## amorphous SiO$_2$ sandwiched between Ru(0001) electrodes with 1.1 additional O atoms/nm², model's only Ru atom bonded to nine Ru and one Si in the electrode in a stack
PBEsol on r2SCAN geometries results
remark: atoms' shifts narrowly missed their lab check; one small model of the interface
frozen-orbital (initial-state) Ru 3d binding-energy shift w.r.t. the average in the interior of the electrode: -0.35 eV